Computed values

formula; case; theory; remark; C 1s binding energy (referenced to the vacuum level of the adsorbate-free surface, calibrated to one measured line) [eV]
(101) face of alpha-cristobalite SiO2 carrying 4.9 hydroxyls per square nanometre as single silanols; "C atom (in a molecule with no bond to the surface; bonded to H, 2 C and Ir; one of 8 alike) of intact adsorbed (1,3-cyclohexadiene)(methylcyclopentadienyl)iridium, coverage 0.61 per nm²"; HSE06 ΔSCF on r²SCAN+rVV10 geometries; its lab check passed, but had no case like this; 289.99